triclinic Li3Ge2Cl7 in P-1
functional: r²SCAN+rVV10
formation energy: -1.5 eV per atom

α-SnSe
functional: r²SCAN
formation energy: -0.5 eV per atom
measured: formation enthalpy = -86.4 kJ/mol

monoclinic Ca2Rb2TeO6 in C2/m
functional: r²SCAN
formation energy: -2.2 eV per atom

tetragonal MgLaSb2 in P4/nmm
functional: r²SCAN+rVV10
formation energy: -0.9 eV per atom

triclinic AlInK2F8 in P1
functional: r²SCAN
formation energy: -3.3 eV per atom

monoclinic Na3LuSi2O8H2 in C2/c
functional: r²SCAN
formation energy: -2.5 eV per atom

tetragonal Al2Pt2Ca in P4/nmm
functional: r²SCAN+rVV10
formation energy: -1.1 eV per atom

LaPtIn in P-62m
functional: r²SCAN
formation energy: -1.1 eV per atom

BaPdBi3 in I4mm
functional: r²SCAN
formation energy: -0.5 eV per atom

tetragonal AlKF4 in P4/mbm
functional: r²SCAN
formation energy: -3.6 eV per atom

GeSiO4 in I41md
functional: r²SCAN
formation energy: -2.3 eV per atom

B1 LaTe
functional: r²SCAN+rVV10
formation energy: -1.8 eV per atom
measured: formation enthalpy = -279.2 kJ/mol (298 K, Knudsen effusion mass spectrometry)

hexagonal PtSrAs in P6_3/mmc
functional: GGA-PBEsol
formation energy: -1.0 eV per atom

TiSb12O20 in I23
functional: r²SCAN
formation energy: -1.5 eV per atom

tetragonal Li4H3 in P4/mmm
functional: rev-vdW-DF2
formation energy: -0.3 eV per atom

LiSc(CN2)2 in P2/m
functional: r²SCAN+D4
formation energy: -0.9 eV per atom

NaNiAsH in P-6m2
functional: r²SCAN
formation energy: -0.2 eV per atom

ZrI2 in R3m
functional: r²SCAN+rVV10
formation energy: -1.0 eV per atom
measured: ZrI2 (phase not stated): formation enthalpy = -259 kJ/mol, or -0.895 eV/atom (298 K)

K2TlAsS3 in Cm
functional: r²SCAN+rVV10
formation energy: -0.9 eV per atom

rhombohedral TaLiO2 in R3m
functional: r²SCAN
formation energy: -2.6 eV per atom

trigonal PbGaBaH in P3m1
functional: GGA-PBE
formation energy: -0.4 eV per atom

rhombohedral MoTiZnO6 in R3
functional: r²SCAN
formation energy: -2.3 eV per atom

hexagonal SnNaAs in P6_3mc
functional: r²SCAN+rVV10
formation energy: -0.4 eV per atom

cubic VLi3Se4 in P-43m
functional: r²SCAN
formation energy: -1.1 eV per atom